DFT (LDA) gives a (010)-oriented film of Ti-Nb-Ga compound TiNb3Ga2 (thickness ≈ 13 Å, indices referred to the ordered cell, Zn substituted for the outermost Ga) a work function φ of 3.64 eV.
r²SCAN+SOC gives the (11-20) surface of Nb2CN (P63/mmc) (6.2 Å film) a work function φ of 3.69 eV.
BEEF-vdW gives the (001) face of cobalt indium oxide Co4InO8 (F-43m) (film 12.2 angstroms in thickness) (remark: doubtful) a work function φ of 5.87 eV.
DFT (r2SCAN) predicts that the (001) face of manganese gallium germanide MnGaGe (I4/mmm) (film 5.7 angstroms in thickness) (remark: doubtful) has a work function φ of 4.87 eV.
DFT (r2SCAN) gives the (110) face of Sc-Rh-Au compound Sc3RhAu2 (P4/mmm) (film 9.3 angstroms in thickness) a work function φ of 3.64 eV.
DFT (r2SCAN) gives the (10-10) face of Zr-Rh-Pd-Al compound Zr3Rh2PdAl3 (P-62m) (film 6.2 angstroms in thickness) a work function φ of 3.70 eV.
v2-sregTM gives the (001) face of scandium tantalum niobium germanide Sc2TaNbGe2 (P-4m2) (film 7.4 angstroms in thickness) a work function φ of 2.61 eV.
DFT (r2SCAN) gives a (001) film of Mg2Zr2Zn (about 10 Å thick (on the ordered crystal's own axes)) a work function φ of 2.91 eV.
DFT (r2SCAN) predicts that the (10-11) face of Co-Au-Sn compound Co2AuSn4 (R-3m) (film 10.7 angstroms in thickness) has a work function φ of 4.46 eV.
DFT-PBEsol predicts that the (100) face of scandium tin oxide Sc2SnO2 (I4/mmm) (film 5.3 angstroms in thickness) has a work function φ of 3.61 eV.
DFT-PBEsol gives the (110) face of magnesium ruthenium cobalt silicide MgRuCoSi (F-43m) (film 12.3 angstroms in thickness) a work function φ of 4.27 eV.
hybrid DFT (HSE06) predicts that a (110)-oriented V3AsN surface (Cmcm) (film 5.9 angstroms in thickness) has a work function φ of 3.84 eV.
r²SCAN+SOC predicts that the (100) face of Hf-Zn compound Hf2Zn (I4/mmm) (film 6.4 angstroms in thickness) has a work function φ of 3.97 eV.
optPBE-vdW predicts that the (100) surface of TiCoGe2 (P4/nmm) (3.7 Å film) has a work function φ of 4.63 eV.
DFT-PBEsol gives the (10-10) face of Ba-Cu-Al compound BaCu2Al (P63/mmc) (film 7.4 angstroms in thickness) a work function φ of 3.19 eV.
hybrid DFT (HSE06) predicts that the (10-11) surface of TiRh3 (P63/mmc) (9.5 Å film) has a work function φ of 4.36 eV.